DFT results

## Mg2STe (R3m)
DFT (LDA) results
volume: 26.6 Å³ per atom

## TiSi (P4/nmm, tetragonal)
DFT (LDA) results
volume: 14.5 Å³ per atom